Simulation summary

Within GW (G0W0@r2SCAN), bismuth at the zinc position in KZnB3O6 (No. 2) (1 in every 4 substituted) (remark: doubtful) is found to have a theoretical widest band gap in the vicinity of the Fermi level of 3.496 eV.

A neutral copper interstitial in Cd6SSe2Te3 (No. 25) (24 atoms/cell) was studied in HSE, where its theoretical widest band gap in the vicinity of the Fermi level equals 1.114 eV and its theoretical energy of the lowest unoccupied state relative to the highest occupied state equals 0.000 eV.

Within HSE, BiTeO4 (No. 5) is found to have a theoretical widest band gap in the vicinity of the Fermi level of 3.856 eV and a theoretical energy of the lowest unoccupied state relative to the highest occupied state of 3.856 eV.

Aluminum at the germanium position in La2GeMoO8 (No. 82) (1 in every 5 substituted) was studied in RS-DDH, where its theoretical widest band gap in the vicinity of the Fermi level equals 2.808 eV, its theoretical energy of the lowest unoccupied state relative to the highest occupied state equals 1.268 eV, its total spin magnetic moment of the cell equals 1 Bohr magnetons and its highest spin magnetic moment among all atomic sites equals 0.220 Bohr magnetons.